CuAl2 (I4/mcm), fluorine–vacancy complex (F_i–Va_Cu) by PBEsol + defect scattering theory (remark: not checked against measurements; only metastable, as the same atoms are lower as a pair) => residual resistivity in the dilute limit (averaged over directions) 7.31 μΩ cm per at.%
amorphous SiO2 with a surface OH density of 4.1 nm⁻², reaction O-H* + O-Ga(OH)2* → (O)2Ga(OH)* + H2O (condensation; following O-H* + GaMe3 → O-GaMe2* + CH4 and then O-GaMe2* + H2O → O-GaMe(OH)* + CH4 and then O-GaMe(OH)* + H2O → O-Ga(OH)2* + CH4; the grafted Ga is bonded to one O and one OH of the surface), periodic cell with a 1.45 nm² cross section by rev-vdW-DF2//r2SCAN+rVV10 (remark: not checked against measurements; one patch of a glass that a learned potential made) => activation barrier 0.41 eV, reverse barrier (from the adsorbed products) 0.71 eV, overall barrier (largest rise from any state to a later one, desorption included) 1.01 eV
rutile GeO2 (P42/mnm), N on O's site next to N on O's site, charge +1, spin 1/2, about C1 symmetry, nucleus: O with 3 Ge at 1.85 to 1.93 Å, 2.43 Å from the atom with the most spin by HSE06 hybrid DFT (remark: this charge is never the stable one) => isotropic ¹⁷O hyperfine coupling a -9.51 MHz, axial ¹⁷O hyperfine coupling b (A∥ = a + 2b) -4.38 MHz, quadrupole coupling eQVzz/h of ¹⁷O 7.63 MHz, field-gradient asymmetry η 0.10, net spin on the atom (in its Voronoi cell) 0.022 electrons, net s spin on the atom (in its PAW sphere) 0.001 electrons
gaseous CoCp(CO)(NCMe)⁺, doublet, cation of: (acetonitrile)(carbonyl)(cyclopentadienyl)cobalt by r2SCAN-D4//ωB97X-D3(BJ) => electronic energy of the quartet relative to the doublet 1.02 eV
monoclinic HfO2, indium–nitrogen complex (In_Hf–N_O), charge +3, spin 1/2, on the O site with 3 Hf at a mean 2.08 Å, about C1 symmetry, nucleus: O with 4 Hf at 2.11 to 2.26 Å, 2.52 Å from the atom with the most spin by DD-PBE0 on HSE06 geometries => isotropic ¹⁷O hyperfine coupling a -9.56 MHz, axial ¹⁷O hyperfine coupling b (A∥ = a + 2b) -3.31 MHz, quadrupole coupling eQVzz/h of ¹⁷O -1.08 MHz, net spin on the atom (in its Voronoi cell) 0.019 electrons
YAl3N4 (Cm), interstitial O, an ordered alloy by HSE06 hybrid DFT (remark: a lower state may be missing; not converged with the cell's size; the host's gap may be too narrow; this method missed its lab check) => transition level above valence band (+2/0) 0.65 eV, transition level below conduction band (+2/0) 3.08 eV
the reaction Me-amd* → CH3NC(CH3)NCH2* + H* on Co(0001), Me-amd: N,N'-dimethylacetamidinate by harmonic transition-state theory on RPBE//rev-vdW-DF2 => log10 of the forward rate constant in s⁻¹ (200 °C) 6.4, log10 of the forward rate constant in s⁻¹ (300 °C) 7.5, log10 of the forward rate constant in s⁻¹ (400 °C) 8.4, log10 of the backward rate constant in s⁻¹ (300 °C, per site at unit coverages) 7.0
H/4H-SiC(000-1) at a coverage of one H on every surface C site, etch step H(g) → H (on the site's own C), with the surface's Si-C (the named bond) parted, which frees CH4 (the first reaction of H• near the C-Si back bond of (*Si)CH3; once the site has reacted with 2 H2), periodic slab with a lateral area of 0.98 nm² by transition-state theory on r2SCAN+rVV10 (remark: this method missed its lab check on barriers; another bond may react more easily; on the hexagonally stacked one of this polytype's two terraces; semilocal DFT tends to lower or remove radicals' barriers) => log10 of the rate of crossing the barrier in s⁻¹ (from the gas at 1 Torr, per free site, 25 °C) 2.1, log10 of the rate of crossing the barrier in s⁻¹ (from the gas at 1 Torr, per free site, 250 °C) 3.5, log10 of the rate of crossing the barrier in s⁻¹ (from the gas at 1 Torr, per free site, 600 °C) 4.3
TS1 for Si–O cleavage by H3PO4 in the SiO2 cluster model SiF3-OSiH3 in aqueous solution, 6 further explicit waters, etchant at 1 mol/L, associative path; at this point: Si-O forms by ωB97M-V/SMD//B3LYP-D4 => Si-O Wiberg bond order (bond to the leaving group) 0.77, intrinsic atomic orbital charge on the central Si 2.07 e, intrinsic atomic orbital charge on the leaving O -1.02 e, Si-O Wiberg bond order (forming bond) 0.21
third transition structure on the aqueous OH⁻ pathway for Si-Si bond breaking in Si(SiH3)(OH)2-SiH3 as a cluster model of silicon, no further explicit waters, etchant at 1 mol/L, associative path; at this point: H transfer by ωB97M-V/SMD//B3LYP-D4 => intrinsic atomic orbital charge on the central Si 1.55 e, intrinsic atomic orbital charge on the leaving Si -0.04 e
SiCl4* → SiCl3* + Cl* on Si-terminated tetragonal MoSi2(112) with 8.1 Cl/nm² preadsorbed, simulation cell of 1.24 nm² in the surface plane by RPBE//rev-vdW-DF2 (remark: the surface itself rearranges; the layer has a lower arrangement that the search missed; the saddle has no imaginary mode on a rigid slab; the layer rearranges into a higher form than its reference, and a lower one may exist; may include a further rebuilding of the surface; the saddle is mainly another motion than the bond's breaking; the reactant is unbound in this method, so this means little) => activation barrier from the adsorbed reactant 3.71 eV
VN (P-6m2), F at a vacancy trap on the N sublattice, F coordination: 6 V + 8 N by r2SCAN+rVV10 on rescaled r2SCAN geometries (remark: not checked against measurements) => binding energy of interstitial F to the vacancy (positive if they attract, without zero-point energy) 5.70 eV, binding energy of interstitial F to the vacancy (positive if they attract, with zero-point energy from r2SCAN) 5.75 eV
dangling bond on an As atom back-bonded to one As, one Ga and one In, near the interface between Al2O3 and In0.5Ga0.5As(001) terminated by As, 1.4 Å into the In0.5Ga0.5As from interface 2, the lower As-terminated (001) face of In0.5Ga0.5As against Al2O3, total charge 0, reaction: As• + HCl → As-Cl + H by LC-ωPBE (remark: one path at one site in one model; the dangling bond's spin starts on another atom; not checked against measurements) => reaction energy from separated reactants to separated products 1.94 eV
WO3 (P21/c), interstitial Ni by r2SCAN meta-GGA (remark: a lower state may be missing) => unpaired electrons (charge +4) 0.0, unpaired electrons (charge +3) 1, unpaired electrons (charge +2) 2, unpaired electrons (charge +1) 1, unpaired electrons (charge 0) 2
Mg/W co-substituted AlN in the layered hexagonal phase, kept flat, with cation-site fractions of 25% and 8.33%, respectively, σ = 0, single SQS configuration, Al32Mg12W4N48 by r2SCAN+rVV10 => volume per cation site 20.97 Å³, c/a ratio 1.239
gaseous Nb(N(CH3)2)4(OOH) by ωB97X-D3(BJ) => dipole moment 2.49 D